First-principles data

## Ru2GaB in P21/m, Zn substituting for Ga, 1 in 8
r²SCAN+SOC results
remark: doubtful: it includes the strain energy of another functional's geometry
substitutional energy: 0.40 eV

## rock-salt RbBr in Fm-3m, S_Br, on 1 of 16 sublattice sites
r2SCAN results
substitutional energy: 3.43 eV

## ZnFe2Hf2 in P4/mbm, Mn_Fe, on 1 of 12 sublattice sites
PBEsol results
substitutional energy: 0.20 eV

## Al3Ga3In2P8 in Pm, Ti_Al (site 2 of 3), on 1 of 6 sublattice sites
r²SCAN+rVV10 results
substitutional energy: 0.77 eV

## Ga4In2As3Sb3 in P31m, Si_As, on 1 of 9 sublattice sites
r2SCAN results
substitutional energy: 1.32 eV

## Al2InNAs2 in Cm, S_N, on 1 of 6 sublattice sites
MS-B86bl results
remark: doubtful: it includes the strain energy of another functional's geometry
substitutional energy: -0.73 eV

## Al5GaN4P2 in P3m1, As_P (next to 4 Al), on 1 of 8 sublattice sites
r²SCAN+D3(BJ)-ATM results
substitutional energy: 0.87 eV

## cubic perovskite BaMoO3 in Pm-3m, La substituting for Ba, 1 in 8
PBEsol results
remark: doubtful
substitutional energy: -0.06 eV